First-principles data

Formula; Symmetry; Method; Remark; Mixing enthalpy with respect to C2/m Sn5Se5S and C2/m Pb5Se5S [meV per atom]
SnPb4Se5S; C2/m; optB88-vdW; doubtful: it includes the strain energy of another functional's geometry; 2.550